DFT results

- Pd8Ga2Bi (C2/m): DFT (r2SCAN) E_f -0.43 eV per atom
- C15H12N2O (P-1): r2SCAN+rVV10 E_f -0.04 eV per atom
- Cs6Cd2O5 (Cm): r2SCAN+rVV10 E_f -1.26 eV per atom
- Zn2CoO4 (P4_122): r2SCAN+U E_f -1.37 eV per atom
- ScNiAl5 (P4/mmm): DFT (r2SCAN) E_f -0.51 eV per atom
- NiRhGa2 (P4/mmm): DFT (r2SCAN) E_f -0.50 eV per atom
- K2NaBO3 (C2): DFT (r2SCAN) E_f -2.11 eV per atom
- Sr2CaPd4Bi3 (P-4m2): r2SCAN+rVV10 E_f -0.71 eV per atom